formula, symmetry, case, theory, remark, result
Li2MgTiS4, I-4, -, mBEEF, doubtful, hole mass (harmonic mean over directions) 1.659 m_e
C6H11AuCl2S3, P212121, "+2% uniaxial strain along [001], other dimensions held", r²SCAN+D3(BJ), -, "hole mass (harmonic mean over directions) 4.904 m_e; energy relative to the unstrained cell 0.301 meV/atom; uniaxial stress, positive in tension 0.375 GPa"
Mg4ZnCdO6, C2, under uniaxial strain of +1% in the [010] direction, DFT (r2SCAN), -, "hole mass (harmonic mean over directions) 0.957 m_e; energy relative to the unstrained cell 0.744 meV/atom; uniaxial stress, positive in tension 2.514 GPa"
Rh4Sb4SeS3, R3, "+3% biaxial strain in (0001), no Poisson relaxation", SCAN+rVV10, -, hole mass (harmonic mean over directions) 0.388 m_e
C6H4F4Br2P2, P-1, -, rVV10, -, hole mass (harmonic mean over directions) 1.987 m_e; shear modulus (Hill average) 4.88 GPa; Young's modulus (Hill average) 12.81 GPa; Poisson's ratio (Hill average) 0.311
n = 2 Ruddlesden–Popper Ba3Hf2S7, -, +2.4% [110]/[001] shear strain, MS1, -, hole mass (harmonic mean over directions) 0.834 m_e
C14H12F12I2N2, P-1, at 4 GPa, DFT-LDA, doubtful, hole mass (harmonic mean over directions) 2.422 m_e
C2H6Mg, P2_1/c, -, HSE06+D3, doubtful, hole mass (harmonic mean over directions) 1.953 m_e
CdZn7Te8, P3m1, -, DFT (r2SCAN), -, hole mass (harmonic mean over directions) 0.377 m_e
wolframite InTaO4, P2/c, -3% uniaxial strain along [100], DFT (PBEsol), doubtful, hole mass (harmonic mean over directions) 2.152 m_e
AuInGeSe2S2, C2, -, DFT (PBEsol), doubtful, hole mass (harmonic mean over directions) 0.196 m_e
SnAsS3, C2/m, -, LDA (VWN), -, hole mass (harmonic mean over directions) 0.652 m_e
Hf3Si3N8, C2, -, hybrid DFT (HSE06), doubtful, hole mass (harmonic mean over directions) 3.457 m_e
CdMnS2, Cm, (100) plane strained biaxially by -1%, DFT-LDA, doubtful, hole mass (harmonic mean over directions) 0.890 m_e
Tl6AlGaPtO8, F-43m, -, DFT (r2SCAN), doubtful, hole mass (harmonic mean over directions) 1.573 m_e
C23H11F5Te2S2, P-1, -, HSE06+D3(BJ), doubtful, hole mass (harmonic mean over directions) 3.239 m_e
Ga2TeSe4, I4/m, under uniaxial strain of +2% in the [001] direction, DFT-LDA, -, hole mass (harmonic mean over directions) 1.108 m_e
LuGaB2O6, R-3, +1.5% biaxial strain in the (0001) plane, DFT (r2SCAN), -, "hole mass (harmonic mean over directions) 1.950 m_e; energy relative to the unstrained cell 4.994 meV/atom; mean in-plane stress, positive in tension 5.777 GPa"
As4Se2S3, C2/c, under uniaxial strain of -1.2% in the [100] direction, r²SCAN+rVV10, doubtful, hole mass (harmonic mean over directions) 0.455 m_e
Pb2FeH6, Fm-3m, -, DFT-LDA, -, hole mass (harmonic mean over directions) 0.419 m_e; shear modulus (Hill average) 11.58 GPa; Young's modulus (Hill average) 32.70 GPa; elastic constant C11 107.1 GPa; elastic constant C12 39.58 GPa
InGaAlTe3, Cm, +1.6% biaxial strain in the (001) plane, rev-vdW-DF2, -, "hole mass (harmonic mean over directions) 0.585 m_e; energy relative to the unstrained cell 2.642 meV/atom; mean in-plane stress, positive in tension 0.807 GPa"
C8H18N2O4, C2/m, -, HISS, doubtful, hole mass (harmonic mean over directions) 3.441 m_e
Mg3Y2LuN3O3, C2/m, -, DFT (PBEsol), doubtful, hole mass (harmonic mean over directions) 0.284 m_e
ordered Cd0.25Mg0.75Te, Pmm2, -, DFT-LDA, -, hole mass (harmonic mean over directions) 0.337 m_e
Mg4HgSe5, R-3m, -, vdW-DF3-opt1, doubtful: the gap is so narrow that the bands may be inverted, hole mass (harmonic mean over directions) 0.495 m_e
RbTlSc2S4, P-6m2, -, DFT-LDA, -, hole mass (harmonic mean over directions) 0.572 m_e
CAtN, R3m, -, HSE06+D3, doubtful, hole mass (harmonic mean over directions) 1.092 m_e
PbMn2F6, P-31m, -, DFT (PBEsol), doubtful, hole mass (harmonic mean over directions) 2.809 m_e
NaLaSn2O6, P4/mmm, -, DFT (r2SCAN), doubtful, hole mass (harmonic mean over directions) 1.948 m_e
zinc-blende boron monophosphide, F-43m, -, GFN1-xTB (tight binding), -, hole mass (harmonic mean over directions) 0.236 m_e
C10H6I6N2O2, P-1, -, DFT-LDA, -, hole mass (harmonic mean over directions) 1.636 m_e
PbCd3SeTe3, Pmm2, (001) plane strained biaxially by +1%, hybrid DFT (HSE06), doubtful, hole mass (harmonic mean over directions) 0.804 m_e